r2SCAN+SOC gives GeSe (R3m, #160) a valence spin splitting of 130 meV, a conduction spin splitting of 9 meV and a conduction spin splitting coefficient α of 0.48 eV Å.
r2SCAN predicts that rocksalt SeTb has a bulk modulus of 88 GPa.
r2SCAN+rVV10 gives Cl$_{6}$KPu (C2/m, #12) a band centre from the valence band top (filled shells, Cl 3p) of -1.60 eV.
r2SCAN gives Ca2Rh3CuAs4 (P-4m2) an electrons per atom (filled shells, Rh 4d) of 8.4, a band centre from the Fermi level (filled shells, Rh 4d) of -2.84 eV, an electrons per atom (filled shells, Cu 3d) of 9.7, a band centre from the Fermi level (filled shells, Cu 3d) of -3.22 eV, an electrons per atom (filled shells, As 4s) of 1.7 and a band centre from the Fermi level (filled shells, As 4s) of -11.82 eV.
r2SCAN+U predicts that CuHfF6 (I4/mmm) has an electrons per atom (filled shells, Cu 3d) of 9.0, a band centre from the valence band top (filled shells, Cu 3d) of -2.77 eV, an electrons per atom (filled shells, Hf 5d) of 1.4, a band centre from the valence band top (filled shells, Hf 5d) of -3.74 eV, an electrons per atom (filled shells, F 2p) of 5.6 and a band centre from the valence band top (filled shells, F 2p) of -2.89 eV.
r2SCAN predicts that IrLa$_{2}$O$_{2}$P$_{2}$Pd (P$\bar{4}$m2, #115) has a unscreened plasma energy of free electrons of 3.82 eV, a least unscreened plasma energy over polarisations of 0.36 eV, a lowest plasmon of 1.74 eV, a width of clear window above plasmon of 0.19 eV, a sunlight absorbed by an opaque piece of 56 % and a daylight through a 10 nm film of 57 %.
r2SCAN+rVV10 predicts that C$_{13}$H$_{13}$N$_{3}$O$_{4}$ (Pc, #7) has a bulk modulus of 16 GPa.
r2SCAN predicts that Zr2P (Pnma) has a nearest neighbours (Zr–P) of 2.65 Å.